Simulation summary

MnRu5Ir6 in Cmmm, orthorhombic / r2SCAN / electrons per atom (filled shells, Mn 3d) 5.5 / band centre from the Fermi level (filled shells, Mn 3d) -3.00 eV / electrons per atom (filled shells, Ru 4d) 7.2 / band centre from the Fermi level (filled shells, Ru 4d) -3.29 eV / electrons per atom (filled shells, Ir 5d) 7.8 / band centre from the Fermi level (filled shells, Ir 5d) -3.79 eV